{"compound": "monoclinic Be2Hg2SSe3", "space_group": "Pm", "method": "optPBE-vdW", "effective mass of electrons [m₀]": 0.11}